r2SCAN ΔSCF on r2SCAN+rVV10 geometries predicts that a surface Rh atom (bonded to 9 Rh, and to O of the adsorbate; level with the adsorbate-free surface's top heavy atom; one of 3 alike) beside intact adsorbed OH on clean Rh(111) (surface coverage 1.01 nm⁻²) has a Rh 3d5/2 binding energy (referenced to the Fermi level, calibrated to one measured line) of 306.91 eV, a Rh 3d5/2 binding energy shift relative to the substrate peak of -0.31 eV, a Rh 3d5/2 XPS shift due to initial-state effects, measured from the substrate's own peak of -0.34 eV and a final-state contribution to the Rh 3d5/2 core-level shift relative to the substrate peak of 0.03 eV.